Simulation summary

crystal, case, method, remark, result
α-cristobalite SiO2 (101) with silanol number α_OH = 4.9 nm⁻² (single silanols), "Cl atom (in Cl4HMoO; bonded to Mo; one of 4 alike) of the adsorbed product of the step O-H* + MoOCl4 → O-MoCl4(OH)*, coverage 0.61 per nm²", PBEsol ΔSCF on r2SCAN+rVV10 geometries, not checked against measurements; the product may have lower forms, Cl 2p3/2 XPS chemical shift referenced to the Cl atom bonded to Mo in the free MoOCl4 molecule -1.30 eV
(10-10) surface of AlN with one NH2 group bound to each outermost aluminum atom and one hydrogen atom to each outermost nitrogen atom, "Cl atom (in CH3AlCl; bonded to Al; accepting 3 H bonds from N) of the adsorbed product of the step N-H* + AlMe2Cl → N-AlMeCl* + CH4, coverage 1.08 per nm²", HSE06 ΔSCF on r2SCAN+rVV10 geometries, not checked against measurements; the product may have lower forms, core-level Cl 2p3/2 binding-energy shift (relative to Cl bonded to Al in gaseous AlMe2Cl) -2.09 eV